Calculated properties

When CdGaCl4 in P-1 is calculated with rev-vdW-DF2, the magnetization M is 0.0 Bohr magnetons per atom.